Simulation summary

α-cristobalite SiO2(101) with a single-silanol density of 4.9 nm⁻², band of the O-H stretch of hydrogen-bonded OH bonded to Si (the highest in wavenumber of 3 such; one mode per cell) at the reacting site after the step O-H* + Si(nPr)(OMe)3 → O-Si(nPr)(OMe)2* + MeOH, 1.6 nm² cell | rev-vdW-DF2 (remark: not checked against measurements; the product may have lower forms) | infrared intensity per cell for polarization perpendicular to the surface 10 km/mol